Sn3S4Se2 (space group C2/m), sheet, 2 layers by LDA → E$_{vac}$ − E$_{VBM}$ 6.22 eV
Al$_{7}$La$_{3}$Mg$_{2}$ (space group R-3m, rhombohedral), zinc atom occupying an aluminum lattice site ($\mathrm{Zn_{Al}}$) (7-fold site), 1 in 28 by r2SCAN+D3(BJ) → substitution energy 0.04 eV
Al$_{7}$Ag(11-20) surface (space group R-3m, rhombohedral), 5.7 Å film by r2SCAN → average nearest-neighbor distance ⟨d$_{NN}$⟩ 2.739 Å, film thickness t from the outermost nuclear positions 4.261 Å, separation of the closest pair of atoms 2.681 Å
Te$_{2}$Se (space group R3m, rhombohedral) by TASK (remark: doubtful) → electron effective mass 0.18 m0
AlCr (space group Fd-3m, cubic), iron atom occupying a chromium lattice site ($\mathrm{Fe_{Cr}}$), 1 in 16 by HSE06 (remark: doubtful: the moment doesn't fit the electron count, so bands are partly filled on this k-mesh) → calculated highest occupied to lowest unoccupied eigenvalue gap 0.000 eV, M$_{tot}$ per cell 2.5 μ_B, largest single-site spin moment (m$_{max}$) 3.509 μ_B
Si2GeSn (space group Pmm2) by vdW-DF3-opt2 → density of states N(E) averaged over approximately E$_{F}$ ± 0.4 eV 0.129 states/eV per atom
α-tin (space group Fd-3m, cubic), rhodium at a substitutional site ($\mathrm{Rh_{Sn}}$), 1 in 32 by r2SCAN → unit-cell parameter a 6.526 Å, average distance from the impurity site to the 4 nearest atoms 2.564 Å, volume change per atom -1.868 %
InPt$_{2}$SrSb (space group P2$_{1}$/m, monoclinic) by TM (remark: doubtful: it includes the strain energy of another functional's geometry) → ΔH$_{f}$ -0.73 eV per atom